Simulation summary

- Ru-Co-Rh compound Ru₂Co₃Rh [Pmm2, no. 25]: DFT-r2SCAN (remark: doubtful: two programs disagree under PBEsol) net spin moment 1.2 μB/atom
- Sr₂La₂ZnW₂O₁₂ [R3̄, no. 148]: CHGNet 0.3.0 (machine-learned potential) c44 37.36 GPa, Poisson's ratio (Hill) 0.313, longitudinal wave velocity of the polycrystalline aggregate 4.398 km/s, vt (polycrystal) 2.296 km/s, θD from elastic constants 321.3 K
- NaAc₂RuSe₆ (sodium actinium ruthenium selenide) [Fm3̄m, no. 225]: DFT-HSE06 (remark: not the ground state) net spin moment 0.3 μB/atom
- Pt4In3Ga [I4/mmm]: PET-OMAD-S (machine-learned potential) (remark: doubtful: this method may have relaxed the cell to another structure than the given one) K0 153 GPa